According to r²SCAN+rVV10//rev-vdW-DF2, the dissociation of adsorbed CHOH into adsorbed HCO and H on the Co/Si-terminated CoSi(100) surface (remark: not checked against measurements; the slab's lower magnetic state isn't used) has a ΔE_rxn (species adsorbed separately) of -0.39 eV.

At the r²SCAN-D4//ωB97X-D3(BJ) level, the gas-phase dissociative electron attachment e⁻ + CoF2(NH2) → CoF2 + NH2⁻ (remark: not checked against measurements) shows a thermochemical onset at 0 K of 1.62 eV.

According to PBE0-D3(BJ), the gas-phase reaction SnCl3(O2CH) → SnCl3 + O2CH has a shortest Sn-O distance to the leaving ligand in the reactant of 2.105 Å, a longest Sn–O distance to the leaving group in the reactant of 2.305 Å, a cumulative Wiberg-Mayer bond order of the leaving ligand to the remaining fragment of 0.71, a q_Bader(leaving ligand) in the reactant of -0.61 e and an unrelaxed electronic dissociation energy of 360 kJ/mol.

At the HSE06 (relaxed in HSE06) level, an O vacancy holding one H in amorphous Ga-Zn oxide (Ga:Zn = 1:5) (mean over sites, Fermi level at the conduction band minimum, against ½O2 and ½H2) (remark: a learned potential made the glass; not checked against measurements; some of its traps are shallow in r2SCAN, and may ionise in a larger cell) shows an E^f (q = -1) of 4.29 eV.

According to r²SCAN, wurtzite Al0.67Sc0.33N with Ge on 6.25% of the cation sites and compensating vacancies on 2.08% of the cation sites (stress-free, one quasi-random Al28Sc16Ge3N48 cell) has a stiffened longitudinal acoustic velocity along c of 8.49 km/s.

At the r²SCAN+rVV10 level, the reaction Si-C + HF → Si-F + H-C of one molecule with one Si-C bond in Si₄₆N₃₂C₂₆H₂₈ model of a-SiCN:H at 21 at% H (before the molecule arrives at one representative 1.91 Å Si–C bond, attacked Si coordinated by 2 N and 2 C, leaving C by 1 H and 3 Si at 97°, 112° and 127° to that bond) (remark: the glass is a bond-switching model) shows a Bader charge on the attacked Si atom of 2.90 e and a net atomic charge of the leaving C from Bader analysis of -2.11 e.

According to rev-vdW-DF2, the conversion of MoNF₄* and H* to MoNF₃* and HF* on the mixed Mo–N termination of β-Mo₂N(001) (remark: this method missed its lab check) has a ΔE‡ from the separately adsorbed reactants of 1.58 eV.

According to rev-vdW-DF2, the conversion of adsorbed H₂O and adsorbed chlorine into adsorbed HCl and adsorbed OH on Mo(110) (remark: not checked against measurements) has a ΔE_rxn (species adsorbed separately) of 1.05 eV.

At the PBEsol + Landauer transport level, the Σ19 (331)[1-10] symmetric tilt grain boundary in CsCl-type IrAl (remark: the same calculation in r2SCAN missed its lab check on pure metals' clean boundaries; may not be converged) shows a resistance–area product (RA) of 7.53 fΩ m², a 1 − T̄ (T̄ = mean electron transmission probability) of 71.0 % and a ballistic Landauer conductance per unit area of 0.09434 ×10¹⁵ S/m².

According to RPBE//r²SCAN+rVV10, the reaction Si (second layer) + Ge (top layer) → Si (top layer) + Ge (second layer) (direct exchange between the top two layers; the two bonded atoms swap places directly, with no adatom or vacancy to help) on clean Si(001)-2x1, Ge top layer (slab model with a 2.36 nm² lateral cell) (remark: not checked against measurements) has an energy of the products relative to the reactants of 0.39 eV and a reaction energy to the product, at the best site found of 0.21 eV.

According to HSE06 on r²SCAN geometries, an H atom (of a hydroxyl; nearest O at 0.992 and 1.80 Å; its O has Zn at 2.02 Å (which has 4 O), In at 2.25 Å (5 O), In at 2.40 Å (5 O)) at interstitial H (charge +1; as a hydroxyl; nearest metals Zn at 2.5 Å, In at 2.6 Å, Ga at 2.6 Å, In at 2.7 Å and In at 3.0 Å) in amorphous In-Ga-Zn oxide (In:Ga:Zn = 4:1:1) (remark: such values missed their lab check, which had only other elements; a learned potential made the glass) has a nuclear quadrupole coupling constant C_Q of ²H of 0.217 MHz and an asymmetry η_Q of the quadrupole coupling tensor of 0.03.

At the ωB97X-D3(BJ) level, the transition state for the gas-phase reaction of WCl₅ with Si(OCH₃)(OSiH₃)₃ to give W(OSi(OSiH₃)₃)Cl₄ and CH₃Cl (doublet path, step 1 of 2; second reactant: a molecular model of a methoxy group; surface modeled: silica) shows a r_C–Cl (bond formed during the reaction) of 3.47 Å and a Mayer bond order of the C–Cl bond formed in the reaction of 0.00.

According to PBEsol ΔSCF on r²SCAN+rVV10 geometries, a Br atom (bonded to Zr of the surface; accepting 2 H bonds from O) of reacted HBr (split into Br (on Zr) and H (on O)) on hydroxylated monoclinic ZrO₂(1̄11) surface (4.5 bridging OH/nm²) (θ = 0.75 nm⁻²) (remark: its lab check passed, but had no case like this; other products may be lower) has a BE(Br 3d5/2) relative to E_vac of the surface prior to adsorption (single-line experimental calibration) of 73.30 eV.

According to transition-state theory on optB88-vdW//r²SCAN+rVV10, the reaction O-H* + Ru(EtCp)(NC4H4) → O-Ru(EtCp)* + pyrrole (Ru(EtCp)(NC4H4) = (ethylcyclopentadienyl)(pyrrolyl)ruthenium) at a full inhibitor layer of acetic acid (bound by AcOH + OH* → C2H3O2* + H2O; 0.7 per nm²) on SiOCH, modeled as methylated amorphous SiO₂ with 2.8 Si-CH₃ and 1.4 OH per nm² (1.45 nm² periodic slab, gas held at 10 Pa) (remark: not checked against measurements; no saddle was found; one patch of a glass that a learned potential made; the products lie above the transition state; the slab may have a lower form; with estimated vibrations) has a log10 of the site-normalized net reaction rate in s⁻¹ at 150 °C, with competing channels neglected of -9.6, a log10 of the site-normalized net reaction rate in s⁻¹ at 250 °C, with competing channels neglected of -7.1 and a log10 of the site-normalized net reaction rate in s⁻¹ at 350 °C, with competing channels neglected of -5.4.

At the r²SCAN+SOC + Boltzmann transport level, fluorite-type PtIn₂ (remark: the same calculation in r2SCAN missed its lab check) shows an intrinsic (phonon-limited) resistivity ρ at 295 K of 6.28 μΩ cm, an intrinsic (phonon-limited) resistivity ρ at 373 K of 8.00 μΩ cm and an intrinsic (phonon-limited) resistivity ρ at 673 K of 14.6 μΩ cm.

At the ωB97X-D3(BJ) level, gaseous SiMe2Br⁺ (singlet, cation of: bromodimethylsilicon) shows a net atomic charge of silicon in the Hirshfeld scheme of 0.64 e, a Hirshfeld charge per methyl ligand of 0.12 e and a net atomic charge of bromine in the Hirshfeld scheme of 0.13 e.